the third transition state in the aqueous cleavage of the Ge-Cl bond of Ge(OH)3-Cl by acid hydrolysis with H3O⁺ (3 further explicit waters, etchant at 1 mol/L, associative path; at this point: Ge-Cl breaks) was studied in ωB97M-V/SMD//B3LYP-D4, where its Wiberg bond index (WBI) for the Ge-Cl bond to the departing group equals 0.25, its charge of the central Ge in Knizia's intrinsic atomic orbital scheme equals 1.72 e and its intrinsic atomic orbital (IAO) charge of the departing chlorine equals -0.73 e.